Simulation summary

formula; symmetry; measured; method; calculated band gap [eV]
Sr3Sn2Bi4; C2/c; -; r2SCAN+rVV10; 0.0
BaAg2TiSe3S; P1, #1; -; HSE06 hybrid DFT; 1.3
Rb2GaNpCl6; P-1; -; HSE06 hybrid DFT; 3.5
Na5(CN2)3; Im-3m, #229; -; HSE06 hybrid DFT; 0.0
ScAlCr2S6; R3; -; HSE06 hybrid DFT; 1.6
C3H7NO2; P2_12_12_1, #19; -; r2SCAN+rVV10; 5.7
Na2MnZr2S6; C2/m; -; HSE06 hybrid DFT; 2.0
NiPd; C2/m; -; r2SCAN meta-GGA; 0.0
Sn6TaOF15; Cc, #9; -; HSE06 hybrid DFT; 4.8
ZnGe14Si17; Pm; -; HSE06 hybrid DFT; 0.0
Cs2In3Br8; C2/m, #12; -; r2SCAN+rVV10; 0.0
K4Na2AsP; P-6m2, #187; -; HSE06 hybrid DFT; 0.9
MgIr3Si7; R-3c, #167; -; r2SCAN meta-GGA; 0.0
C20H32Cl9In3P4; P1, #1; -; HSE06 hybrid DFT; 4.3
Li2(BF4)F; I4_1/amd, #141; -; HSE06 hybrid DFT; 10.1
Rb2PuAs2O6; P-3m1, #164; -; r2SCAN+U; 1.6
RbZnI3; Cmc2_1, #36; -; HSE06 hybrid DFT; 4.1
AcUZrS6; P-31c, #163; -; r2SCAN+rVV10; 1.2
Sc4S3; Cmmm, #65; -; HSE06 hybrid DFT; 0.0
Ag6GaAl; P4/mmm, #123; -; r2SCAN meta-GGA; 0.0
wurtzite CdS; -; band gap = 2.42 eV (hexagonal); GW (G0W0 from r2SCAN); 2.5
Rb2KGaAs2; Ibam, #72; -; HSE06 hybrid DFT; 1.2
Pb2Cd(BO3)2; C2/m; -; HSE06 hybrid DFT; 3.6
Sc3CSe; P2_1/m, #11; -; r2SCAN meta-GGA; 0.0